DFT results

LDA run on rhombohedral Sc2GeTe (R-3m, rhombohedral), neutral O in an interstitial position (O_i), 28-atom supercell, referenced to the pure elements (remark: doubtful: it includes the strain energy of another functional's geometry) finished: defect formation enthalpy ΔH_f = -3.54 eV
PBEsol+D3(BJ) run on triclinic SiO2 (P1, triclinic), neutral O vacancy (V_O) (site 7 of 8), 24-atom host supercell, Si-rich regime (remark: doubtful: it includes the strain energy of another functional's geometry) finished: defect formation enthalpy ΔH_f = 1.49 eV
r2SCAN-L run on tetragonal AlRu4Sc2Mg (P4/mmm, tetragonal), neutral Sc-on-Mg antisite defect (Sc_Mg), 32-atom supercell, referenced to the pure elements (remark: doubtful: it includes the strain energy of another functional's geometry) finished: defect formation enthalpy ΔH_f = -1.46 eV
PBEsol run on orthorhombic Ni2TaTiSi2 (Amm2, orthorhombic), neutral Si vacancy (V_Si) (10-fold site), 24-atom supercell, referenced to the pure elements finished: defect formation enthalpy ΔH_f = 2.27 eV
LDA run on Al7P2As3Sb2 (R3m), neutral Al vacancy (site 4 of 7), 56-atom cell, from the pure elements (remark: doubtful: it includes the strain energy of another functional's geometry) finished: defect formation enthalpy ΔH_f = 4.01 eV
PBEsol run on Hf3ZrRu4 (Pmmm), neutral Hf vacancy (site 2 of 2), 32-atom cell, from the pure elements finished: defect formation enthalpy ΔH_f = 4.14 eV
PET-MAD-S 1.6 (machine-learned potential) run on cubic InV4Nb (F-43m, cubic), neutral In vacancy (Vac_In), 24-atom supercell, referenced to the pure elements finished: defect formation enthalpy ΔH_f = 4.17 eV
MACE-MPA-0 (machine-learned potential) run on monoclinic Ni8Pt3Mn (P2/m, monoclinic), neutral Ni vacancy (V_Ni) (site 5 of 5), 24-atom supercell, referenced to the pure elements finished: defect formation enthalpy ΔH_f = 1.38 eV
r2SCAN run on LaRhPdSi2 (I-4m2), neutral Si interstitial, 25-atom cell, from the pure elements finished: defect formation enthalpy ΔH_f = 2.44 eV
N12 run on Co3PdN (Pm-3m), neutral H interstitial, 35-atom cell, from the pure elements (remark: doubtful: it includes the strain energy of another functional's geometry) finished: defect formation enthalpy ΔH_f = -0.15 eV
r2SCAN+rVV10 run on orthorhombic CoPd2Cs2S4 (Fmmm, orthorhombic), neutral Cs vacancy (V_Cs), 36-atom supercell, referenced to the pure elements (remark: doubtful: it includes the strain energy of another functional's geometry) finished: defect formation enthalpy ΔH_f = 2.80 eV
SCAN run on Hf2V3Fe (R-3m), neutral Hf vacancy, 24-atom cell, from the pure elements (remark: doubtful: it includes the strain energy of another functional's geometry) finished: defect formation enthalpy ΔH_f = 5.19 eV
PET-MAD-S 1.6 (machine-learned potential) run on triclinic Ag2Au10Ca (P-1, triclinic), neutral Ag vacancy (V_Ag), 26-atom supercell, referenced to the pure elements finished: defect formation enthalpy ΔH_f = 0.56 eV
SG4 run on rhombohedral Ga4Pd2PtBa (R-3m, rhombohedral), neutral Pd-on-Ga antisite defect (Pd_Ga) (4-fold site), 32-atom supercell, referenced to the pure elements (remark: doubtful: it includes the strain energy of another functional's geometry) finished: defect formation enthalpy ΔH_f = 0.58 eV
r2SCAN+SOC run on rhombohedral Nb3HfCa4N8 (R-3m, rhombohedral), neutral C in an interstitial position (C_i), 32-atom supercell, referenced to the pure elements (remark: doubtful: it includes the strain energy of another functional's geometry) finished: defect formation enthalpy ΔH_f = 3.88 eV
HSE06 run on tetragonal Pd5MgTe (P4/mmm, tetragonal), neutral Pd-on-Te antisite defect (Pd_Te), 28-atom supercell, referenced to the pure elements (remark: doubtful: it includes the strain energy of another functional's geometry) finished: defect formation enthalpy ΔH_f = 3.18 eV
HSE06 run on trigonal PbBPO5 (P3121, trigonal), neutral H in an interstitial position (H_i), 24-atom supercell, referenced to the pure elements (remark: doubtful: it includes the strain energy of another functional's geometry) finished: defect formation enthalpy ΔH_f = 2.96 eV
r2SCAN run on Ga2BP3 (P3m1), neutral P vacancy (next to 3 B and 1 Ga), 24-atom cell, from the pure elements finished: defect formation enthalpy ΔH_f = 2.55 eV
HSE06 run on Cd3HgZn2Te6 (P3m1), neutral Cu interstitial, 36-atom cell, from the pure elements (remark: doubtful: it includes the strain energy of another functional's geometry) finished: defect formation enthalpy ΔH_f = 2.12 eV
HSE06 run on triclinic Sc5SbTe5 (P-1, triclinic), neutral Te vacancy (V_Te) (site 3 of 3), 33-atom supercell, referenced to the pure elements (remark: doubtful: it includes the strain energy of another functional's geometry) finished: defect formation enthalpy ΔH_f = 4.00 eV
PBEsol run on TiPd6Ni (P4/mmm), neutral Pd vacancy (site 2 of 2), 32-atom cell, from the pure elements (remark: doubtful) finished: defect formation enthalpy ΔH_f = 1.75 eV
PBEsol run on trigonal Cd2MgSeTe2 (P3m1, trigonal), neutral H in an interstitial position (H_i), 36-atom supercell, referenced to the pure elements finished: defect formation enthalpy ΔH_f = 1.49 eV
PET-OMAD-S (machine-learned potential) run on trigonal IrZrY (P31m, trigonal), neutral N in an interstitial position (N_i), 27-atom supercell, referenced to the pure elements finished: defect formation enthalpy ΔH_f = -2.38 eV
PET-OMat-S (machine-learned potential) run on orthorhombic Ga3AuV12 (Pmmm, orthorhombic), neutral vanadium vacancy (Vac_V) (site 3 of 5), 32-atom supercell, referenced to the pure elements finished: defect formation enthalpy ΔH_f = 2.00 eV